Calculated properties

* 4H-silicon carbide, complex formed by an O interstitial defect and interstitial C (O(i)–C(i)), spin magnetic moments of 1 and 0 μB in charge states +1 and 0, respectively: DFT-r2SCAN (remark: this method missed its lab check) transition level ε(+/0) measured from the VBM 1.64 eV, donor ionization energy (+/0) 0.97 eV
* m-hafnium oxide, complex formed by a H interstitial defect and Hf-site Nb (H(i)–Nb(Hf)), global-minimum configuration found for each charge state: DD-r2SCAN (remark: not checked against measurements) acceptor ionization energy (0/-) 4.67 eV, linear pressure coefficient of ε(0/-1) − E_VBM 26 meV/GPa, pressure coefficient of the energy separation from the (0/-1) level up to the CBM -18 meV/GPa
* wurtzite aluminum nitride [#186], Al-on-N antisite (Al(N)), spin magnetic moments of 2 and 1 μB in charge states 0 and -1, respectively: DD-r2SCAN acceptor ionization energy (0/-) 4.59 eV, transition level ε(0/-) measured down from the CBM 2.05 eV
* GaAl3P4 [P-43m], Hf on Ga's site, an ordered alloy: r2SCAN with HSE06 band edges + a polaron self-interaction correction (remark: spin-orbit coupling matters here, and is left out; less sure for a partly filled d or f shell; this method missed its lab check) transition level ε(+/0) measured from the VBM 1.86 eV, donor ionization energy (+/0) 0.45 eV
* α-alumina, Rh interstitial defect (Rh(i)), global-minimum configuration found for each charge state: DFT-r2SCAN (remark: not checked against measurements) transition level ε(3+/2+) measured from the VBM 2.59 eV, linear pressure coefficient of ε(+3/+2) − E_VBM -10 meV/GPa, pressure coefficient of the energy separation from the (+3/+2) level up to the CBM 60 meV/GPa
* Mg3CdTe4 [P-43m], K on Cd's site, an ordered alloy: DFT-HSE06 (remark: spin-orbit coupling matters here, and is left out; not converged with the cell's size; a lower state may be missing; a charge may not be stable; the host's gap may be too narrow; not checked against measurements) transition level ε(+/0) measured from the VBM 0.05 eV, donor ionization energy (+/0) 2.70 eV
* monoclinic IGZO (InGaZnO4) [#10], complex formed by a H interstitial defect and a vacancy on the In sublattice (H(i)–V(In)), with an ordered cation distribution, In sublattice site surrounded by 6 O at 2.19 Å on average, net spin moment 1 μB when the charge is -1 and 0 μB when it is -2: DD-r2SCAN transition level ε(-/2-) measured from the VBM 1.95 eV, transition level ε(-/2-) measured down from the CBM 2.13 eV
* alpha-tellurium dioxide, O-site Se (Se(O)): DFT-HSE06 (remark: the host's gap may be too narrow) transition level ε(2+/0) measured from the VBM 1.41 eV, transition level ε(2+/0) measured down from the CBM 2.78 eV, transition level ε(0/2-) measured from the VBM 3.22 eV, transition level ε(0/2-) measured down from the CBM 0.97 eV